Calculated properties

Q: What does GGA-PBEsol give for BaPCl (Cc, #9)?
A: The unit-cell parameter a is 9.180 Å, the unit cell dimension b is 4.739 Å, the lattice parameter c is 9.191 Å, the calculated density is 3.826 g/cm^3, the average nearest-neighbor distance is 2.544 Å and the conventional unit cell angle β is 117.8 degrees.

Task: estimate the GGA-PBE result for chalcopyrite AgInSe2 (I-42d).
Answer: unit-cell parameter a 6.196 Å, lattice parameter c 12.07 Å, calculated density 5.454 g/cm^3, average nearest-neighbor distance 2.654 Å and shortest interatomic distance d$_{min}$ 2.647 Å
In the lab, it shows a = 6.1, c = 11.68 Å (chalcopyrite) and a density of 5.81 g/cm³ (chalcopyrite, X-ray).

Q: What does PBE+D3(BJ) give for WMoS3Se (Pm)?
A: The unit-cell parameter a is 5.507 Å, the unit cell dimension b is 3.182 Å, the lattice parameter c is 12.29 Å, the calculated density is 7.012 g/cm^3, the average nearest-neighbor distance is 2.422 Å and the conventional unit cell angle β is 90.04 degrees.

Q: What does GGA-PBE give for CdMgZn$_{2}$Se$_{2}$Te$_{2}$ (Cmm2, #35)?
A: The unit-cell parameter a is 8.614 Å, the unit cell dimension b is 8.711 Å and the lattice parameter c is 6.186 Å.